First-principles data

Ti5Sb3 (space group I4/mcm, tetragonal) | r2SCAN | unit-cell parameter a 10.47 Å | unit-cell parameter c 5.447 Å | density 6.719 g/cm3 | ⟨dNN⟩ 2.757 Å | minimum distance between any two atoms 2.723 Å
Y8SnSb3Te4 (space group R-3m, rhombohedral), Lu-for-Y substitution (next to 2 Sb, 1 Sn and 3 Te), 12.5% Lu | r2SCAN | unit-cell parameter a 8.745 Å | unit-cell parameter c 21.45 Å | average distance from the impurity site to the 6 nearest atoms 3.067 Å | ΔV/V (per-atom volumes) -0.786 %
Y2BiO2 (space group I4/mmm, tetragonal) | PBEsol | unit-cell parameter a 3.836 Å | unit-cell parameter c 13.35 Å [experimental value: a = 3.872, c = 13.233 Å (ThCr2Si2 type, polycrystal, nominal O content x = 1.2, reductive, powder XRD Rietveld)]
Mg5RhAg (space group P4/mmm), Au substituting for Ag, 1 in 4 | r2SCAN | unit-cell parameter a 4.562 Å | unit-cell parameter c 6.567 Å | average distance from the impurity site to the 12 nearest atoms 3.015 Å | ΔV/V (per-atom volumes) -0.592 %
ZnWN2 (space group P63mc), Si substituting for N (6-fold site), 25% Si | r2SCAN | unit-cell parameter a 2.914 Å | unit-cell parameter c 12.85 Å | average distance from the impurity site to the 6 nearest atoms 2.601 Å | ΔV/V (per-atom volumes) 11.26 %
CoC4N6 (space group Pnnm), Fe substituting for Co, 1 in 4 | PBEsol | unit-cell parameter a 6.623 Å | cell length b 6.631 Å | unit-cell parameter c 7.003 Å | average distance from the impurity site to the 4 nearest atoms 1.872 Å | ΔV/V (per-atom volumes) -2.212 %
TaNb6C2N5 (space group P-6m2, hexagonal) | r2SCAN | unit-cell parameter a 2.979 Å | unit-cell parameter c 20.07 Å
ZrPd5Zn4 (space group P4/mmm, tetragonal), In-for-Zn substitution (site 2 of 2), 1 in 16 | r2SCAN | unit-cell parameter a 3.041 Å | unit-cell parameter c 16.16 Å | average distance from the impurity site to the 8 nearest atoms 2.703 Å | ΔV/V (per-atom volumes) 1.303 %